Relaxed structures from a DFT study of the reaction Co(Me-amd)2* → Co(CH3NC(CH2)NCH3)(Me-amd)* + H* on Si-terminated CoSi2(111) precovered with 5.4 CH3 per nm²

They can include metastable forms and reference structures, such as a clean host or a free molecule. Learned potentials proposed many of the starting structures, and made any amorphous part.

A slab (C8Co48H24Si96), relaxed in rev-vdW-DF2 with the first 72 atoms held:
176
Lattice="13.1029 0 0 -6.5515 11.3475 0 0 0 27.5" pbc="T T F"
Si 4.368 0 6
Si 10.919 0 6
Si 1.092 1.891 6
Si 7.643 1.891 6
Si -2.184 3.783 6
Si 4.368 3.783 6
Si 1.092 5.674 6
Si 7.643 5.674 6
Si -2.184 7.565 6
Si 4.368 7.565 6
Si -5.46 9.456 6
Si 1.092 9.456 6
Co 2.184 0 6.772
Co 8.735 0 6.772
Co -1.092 1.891 6.772
Co 5.46 1.891 6.772
Co 2.184 3.783 6.772
Co 8.735 3.783 6.772
Co -1.092 5.674 6.772
Co 5.459 5.674 6.772
Co -4.368 7.565 6.772
Co 2.184 7.565 6.772
Co -1.092 9.456 6.772
Co 5.459 9.456 6.772
Si 0 0 7.544
Si 6.551 0 7.544
Si 3.276 1.891 7.544
Si 9.827 1.891 7.544
Si 0 3.783 7.544
Si 6.551 3.783 7.544
Si -3.276 5.674 7.544
Si 3.276 5.674 7.544
Si 0 7.565 7.544
Si 6.551 7.565 7.544
Si -3.276 9.456 7.544
Si 3.276 9.456 7.544
Si 2.184 0 9.088
Si 8.735 0 9.088
Si -1.092 1.891 9.088
Si 5.46 1.891 9.088
Si 2.184 3.783 9.088
Si 8.735 3.783 9.088
Si -1.092 5.674 9.088
Si 5.459 5.674 9.088
Si -4.368 7.565 9.088
Si 2.184 7.565 9.088
Si -1.092 9.456 9.088
Si 5.459 9.456 9.088
Co 0 0 9.861
Co 6.551 0 9.861
Co 3.276 1.891 9.861
Co 9.827 1.891 9.861
Co 0 3.783 9.861
Co 6.551 3.783 9.861
Co -3.276 5.674 9.861
Co 3.276 5.674 9.861
Co 0 7.565 9.861
Co 6.551 7.565 9.861
Co -3.276 9.456 9.861
Co 3.276 9.456 9.861
Si 4.368 0 10.633
Si 10.919 0 10.633
Si 1.092 1.891 10.633
Si 7.643 1.891 10.633
Si -2.184 3.783 10.633
Si 4.368 3.783 10.633
Si 1.092 5.674 10.633
Si 7.643 5.674 10.633
Si -2.184 7.565 10.633
Si 4.368 7.565 10.633
Si -5.46 9.456 10.633
Si 1.092 9.456 10.633
Si 6.525 0.008 12.135
Si 3.286 1.889 12.125
Si 6.522 3.777 12.135
Si 3.257 5.683 12.135
Si 6.52 7.546 12.137
Si -0.027 7.574 12.139
Si -3.3 9.441 12.139
Si 3.252 9.474 12.141
Si 9.804 1.885 12.154
Si -0.026 3.777 12.153
Si 9.804 5.644 12.153
Si 6.517 11.333 12.155
Co 1.084 1.88 12.893
Co 7.595 1.898 13.031
Co 10.906 3.746 13.032
Co 4.323 3.788 13.005
Co 7.601 5.65 13.028
Co 1.049 5.682 12.986
Co -2.223 7.545 13.015
Co 4.324 7.576 13.023
Co 7.598 9.434 13.013
Co 1.049 9.474 13.02
Co -2.226 11.339 13.001
Co 10.891 0.02 13.055
Si 5.421 1.892 13.544
Si 2.155 3.78 13.506
Si 5.426 5.675 13.545
Si 8.711 7.544 13.54
Si 2.154 7.58 13.528
Si -1.121 9.457 13.533
Si -4.392 11.342 13.51
Si 8.708 0.009 13.561
Si -1.022 1.876 13.646
Si 8.725 3.772 13.585
Si -1.104 5.666 13.559
Si 5.434 9.45 13.558
Si 1.765 1.884 15.182
Si 5.098 0 15.31
Si 8.344 1.887 15.299
Si -1.435 3.756 15.254
Si 5.077 3.783 15.314
Si 1.852 5.715 15.26
Si 8.379 5.658 15.289
Si -1.384 7.589 15.277
Si 5.141 7.553 15.325
Si -4.665 9.409 15.263
Si 1.855 9.461 15.323
Si 5.118 11.311 15.289
Co 2.913 0.005 15.623
Co 6.189 1.9 15.637
Co 2.893 3.779 15.619
Co 6.226 5.655 15.628
Co -3.554 7.532 15.642
Co 2.978 7.583 15.606
Co -0.307 9.477 15.613
Co 9.507 0.017 15.673
Co 9.503 3.768 15.748
Co -0.323 5.655 15.697
Co 6.275 9.447 15.655
Co -0.374 1.872 15.947
Si 10.526 1.882 16.546
Si 0.759 3.783 16.509
Si -2.519 5.667 16.485
Si -5.775 11.324 16.503
Si 7.302 0.012 16.647
Si 3.992 1.896 16.608
Si 4.033 5.675 16.621
Si 7.342 7.545 16.63
Si 0.791 7.579 16.624
Si -2.496 9.46 16.611
Si 4.058 9.456 16.638
Si 7.286 3.777 16.663
C 7.303 0.05 18.549
C 3.784 1.893 18.494
C 3.933 5.646 18.519
C 0.711 7.472 18.516
C 7.353 7.554 18.529
C -2.591 9.449 18.508
C 4.115 9.587 18.529
C 7.336 3.733 18.559
H 2.705 1.915 18.723
H 2.998 5.164 18.839
H 1.078 6.489 18.846
H -3.572 9.82 18.84
H 4.623 10.527 18.797
H 6.394 0.541 18.925
H 8.176 0.615 18.908
H 4.211 0.985 18.944
H 8.029 2.944 18.884
H 4.777 5.083 18.944
H 3.955 6.668 18.924
H 8.165 6.912 18.902
H 6.399 7.176 18.925
H -0.33 7.58 18.855
H -2.456 8.426 18.89
H 7.511 8.575 18.906
H -1.809 10.092 18.938
H 4.251 2.775 18.954
H 6.345 3.522 18.986
H 7.698 4.694 18.953
H 1.322 8.252 18.993
H 4.676 8.752 18.972
H 3.103 9.605 18.958
H 0.799 10.381 18.963
